{"formula": "tetragonal AsCdMg2P", "sg": "P-4m2, no. 115", "case": "SL with (m, n) = (2, 2)", "xc": "MACE-MPA-0 (machine-learned potential)", "c44 [GPa]": 26.49}
{"formula": "Mn6AgZnCN", "sg": "P4/mmm", "case": "2 + 2 superlattice", "xc": "PET-OMat-S (machine-learned potential)", "c44 [GPa]": 55.63}
{"formula": "tetragonal Al2MnNi3Zn2", "sg": "P4/mmm, no. 123", "case": "SL with (m, n) = (4, 4)", "xc": "MACE-MPA-0 (machine-learned potential)", "c44 [GPa]": 111.0, "Poisson's ratio (Voigt–Reuss–Hill average)": 0.346, "longitudinal sound velocity vl (polycrystalline) [km/s]": 5.162, "isotropic aggregate VS [km/s]": 2.507, "Debye temperature (elastic) [K]": 362.7}
{"formula": "tetragonal FeNiPdPt", "sg": "P4/mmm, no. 123", "case": "SL with (m, n) = (1, 1)", "xc": "MACE-MPA-0 (machine-learned potential)", "c44 [GPa]": 117.3, "Poisson's ratio (Voigt–Reuss–Hill average)": 0.306, "longitudinal sound velocity vl (polycrystalline) [km/s]": 5.034, "isotropic aggregate VS [km/s]": 2.662, "Debye temperature (elastic) [K]": 369.5}
{"formula": "trigonal C2MoTi2W", "sg": "P3m1, no. 156", "case": "SL with (m, n) = (1, 1)", "xc": "MACE-MPA-0 (machine-learned potential)", "c44 [GPa]": 46.66}
{"formula": "trigonal AgAuNi2Pd2Sn2", "sg": "P3m1, no. 156", "case": "SL with (m, n) = (1, 1)", "xc": "PET-OMat-S (machine-learned potential)", "c44 [GPa]": 21.18}
{"formula": "tetragonal GeRu4SnZn2", "sg": "P4/mmm, no. 123", "case": "SL with (m, n) = (1, 1)", "xc": "PET-OMat-S (machine-learned potential)", "c44 [GPa]": 76.75, "Poisson's ratio (Voigt–Reuss–Hill average)": 0.321, "longitudinal sound velocity vl (polycrystalline) [km/s]": 5.157, "isotropic aggregate VS [km/s]": 2.647, "Debye temperature (elastic) [K]": 361.1}
{"formula": "trigonal AlGaIn4Sb6", "sg": "P3m1, no. 156", "case": "SL with (m, n) = (1, 1)", "xc": "PET-OMat-S (machine-learned potential)", "c44 [GPa]": 16.50}
{"formula": "trigonal CNNbTa", "sg": "P3m1, no. 156", "xc": "MACE-MPA-0 (machine-learned potential)", "c44 [GPa]": 61.25, "Poisson's ratio (Voigt–Reuss–Hill average)": 0.334, "longitudinal sound velocity vl (polycrystalline) [km/s]": 6.258, "isotropic aggregate VS [km/s]": 3.121, "Debye temperature (elastic) [K]": 464.5}
{"formula": "hexagonal MoS4W", "sg": "P-6m2, no. 187", "xc": "r²SCAN+rVV10", "c44 [GPa]": 15.78, "Poisson's ratio (Voigt–Reuss–Hill average)": 0.216}
{"formula": "tetragonal AsIn2P", "sg": "P-4m2, no. 115", "xc": "BLYP", "c44 [GPa]": 34.04, "Poisson's ratio (Voigt–Reuss–Hill average)": 0.251, "empirically estimated Vickers hardness [GPa]": 3.973, "longitudinal sound velocity vl (polycrystalline) [km/s]": 4.111, "isotropic aggregate VS [km/s]": 2.370, "Debye temperature (elastic) [K]": 252.9}
{"formula": "trigonal CoFePd", "sg": "P3m1, no. 156", "xc": "EAM (force field)", "c44 [GPa]": 47.03, "maximum phonon frequency at Γ (simulation cell) [1/cm]": 260.3}
{"formula": "trigonal CoNiTe4", "sg": "P-3m1, no. 164", "case": "SL with (m, n) = (1, 1)", "xc": "MACE-MPA-0 (machine-learned potential)", "c44 [GPa]": 12.24}
{"formula": "tetragonal AlCuNi", "sg": "I4mm, no. 107", "xc": "MACE-MPA-0 (machine-learned potential)", "c44 [GPa]": 101.8, "maximum phonon frequency at Γ (simulation cell) [1/cm]": 290.9, "Poisson's ratio (Voigt–Reuss–Hill average)": 0.381}
{"formula": "hexagonal AgAsBa", "sg": "P63/mmc, no. 194", "xc": "PET-MAD-S 1.6 (machine-learned potential)", "c44 [GPa]": 29.19, "Poisson's ratio (Voigt–Reuss–Hill average)": 0.232, "longitudinal sound velocity vl (polycrystalline) [km/s]": 3.840, "isotropic aggregate VS [km/s]": 2.268, "Debye temperature (elastic) [K]": 247.0}